amorphous In-Ga-Zn oxide (In:Ga:Zn = 2:3:1), Ga atom (bonded to 4 O; 3.99 Å from the defect) at interstitial H (charge -1; as a hydroxyl; nearest metals Ga at 2.4 Å, Ga at 2.8 Å, Zn at 2.8 Å, In at 2.9 Å and In at 3.1 Å) by r²SCAN (remark: such values missed their lab check; a learned potential made the glass; it may ionize in a larger cell; metals trap two of the electrons, and in HSE06 such forms are almost never as stable as charge +1; includes a lasting rearrangement of the glass) -> C_Q (e²qQ/h) of ⁷¹Ga -10.6 MHz, η (EFG) 0.46
a-Ga-Zn-O (cation ratio Ga:Zn = 2:1), Ga atom (bonded to 4 O; 2.75 Å from the defect) at interstitial H (charge -1; as a hydroxyl; nearest metals Ga at 2.4 Å, Zn at 2.5 Å, Ga at 2.7 Å, Zn at 2.8 Å and Ga at 2.9 Å) by HSE06 on r2SCAN geometries (remark: such values missed their lab check; a learned potential made the glass; metals trap two of the electrons; includes a lasting rearrangement of the glass) -> C_Q (e²qQ/h) of ⁷¹Ga 17.8 MHz
amorphous Ga<sub>2</sub>O<sub>3</sub> (a-Ga<sub>2</sub>O<sub>3</sub>), Ga atom (bonded to 4 O; 3.77 Å from the defect) at an O vacancy with one H 2.5 Å away (charge -1; as H on metal; the missing O was bonded to 3 Ga; the metals nearest to the vacant site are Ga at 1.1 Å, Ga at 1.6 Å, Ga at 2.5 Å, Ga at 3.1 Å and Ga at 3.4 Å) by LAK on r2SCAN geometries (remark: such values missed their lab check; a learned potential made the glass; metals trap two of the electrons) -> C_Q (e²qQ/h) of ⁷¹Ga -16.9 MHz
a-Ga-Zn-O (cation ratio Ga:Zn = 5:1), Ga atom (neighbours O at 1.81, 1.83, 1.90 and 1.93 Å; nearest metal Ga at 2.74 Å; 2.48 Å from the defect) at interstitial H (charge +1; as a hydroxyl; nearest metals Ga at 2.5 Å, Ga at 2.5 Å, Ga at 2.8 Å, Zn at 3.1 Å and Zn at 3.3 Å) by LAK on r2SCAN geometries (remark: such values missed their lab check; a learned potential made the glass) -> C_Q (e²qQ/h) of ⁷¹Ga -28.5 MHz, η (EFG) 0.62
amorphous In-Ga oxide (In:Ga = 1:2), Ga atom (bonded to 4 O; 2.98 Å from the defect) at interstitial H (charge +1; as a hydroxyl; nearest metals Ga at 2.3 Å, Ga at 2.4 Å, In at 2.5 Å, Ga at 3.0 Å and In at 3.0 Å) by r²SCAN (remark: such values missed their lab check; a learned potential made the glass) -> C_Q (e²qQ/h) of ⁷¹Ga -16.6 MHz, η (EFG) 0.32
amorphous InGaZnO_x (In/Ga/Zn molar ratio 1/4/1), Ga atom (bonded to 4 O at 1.79 to 1.95 Å), defect-free quenched configuration #7 by LAK on r2SCAN geometries (remark: such values missed their lab check; a learned potential made the glass) -> C_Q (e²qQ/h) of ⁷¹Ga 25.4 MHz
a-In-Ga-O (cation ratio In:Ga = 1:5), Ga atom (bonded to 4 O; 2.57 Å from the defect) at interstitial H (charge -1; as a hydroxyl; nearest metals Ga at 2.6 Å, In at 2.7 Å, Ga at 2.8 Å, Ga at 2.9 Å and Ga at 3.2 Å) by HSE06 on r2SCAN geometries (remark: such values missed their lab check; a learned potential made the glass; metals trap two of the electrons, and in HSE06 such forms are almost never as stable as charge +1; includes a lasting rearrangement of the glass) -> C_Q (e²qQ/h) of ⁷¹Ga -13.4 MHz
a-Ga-Zn-O (cation ratio Ga:Zn = 1:1), Ga atom (bonded to 4 O; 3.20 Å from the defect) at an O vacancy holding two H (charge +2; as one H on metal and a hydroxyl; the missing O was bonded to 2 Ga and 1 Zn; nearest metals Zn at 1.7 Å, Ga at 1.8 Å, Ga at 3.0 Å, Ga at 3.1 Å and Ga at 3.6 Å) by HSE06 on r2SCAN geometries (remark: such values missed their lab check; a learned potential made the glass; includes a lasting rearrangement of the glass) -> C_Q (e²qQ/h) of ⁷¹Ga -9.7 MHz